When Mn3VO8 (Cmc21) is calculated with r²SCAN+U, the 3d-projected electron count per Mn site in the occupied bands is 4.8, the centroid of the occupied Mn 3d PDOS (E_VBM = 0) is -4.84 eV, the 3d-projected electron count per V site in the occupied bands is 2.9, the centroid of the occupied V 3d PDOS (E_VBM = 0) is -3.54 eV, the 2p-projected electron count per O site in the occupied bands is 4.9 and the centroid of the occupied O 2p PDOS (E_VBM = 0) is -3.90 eV.

When Mn2Pd3Ga (Cmmm) is calculated with r2SCAN, the 3d-projected electron count per Mn site in the occupied bands is 5.4, the barycentre of the filled part of the Mn 3d band referenced to the Fermi energy is -3.53 eV, the 4d-projected electron count per Pd site in the occupied bands is 9.4, the barycentre of the filled part of the Pd 4d band referenced to the Fermi energy is -3.69 eV, the 4s-projected electron count per Ga site in the occupied bands is 1.2 and the barycentre of the filled part of the Ga 4s band referenced to the Fermi energy is -7.29 eV.